1. 4H-SiC in P63mc, Sc on Si's site next to vanadium (V, which isn't a vacancy) on Si's site, 4H polytype, charge -1, spin 1/2, on the quasi-cubic site of Si and the quasi-cubic site of Si, about C1 symmetry, nucleus: Si with 4 C at 1.82 to 1.89 Å, 3.14 Å from the atom with the most spin: r2SCAN on HSE06 geometries (remark: the isotropic part lacks core polarization) ²⁹Si isotropic hf coupling (A$_{xx}$ + A$_{yy}$ + A$_{zz}$)/3 -38.5 MHz, ²⁹Si anisotropic hyperfine parameter b (with A∥ = a + 2b) -2.27 MHz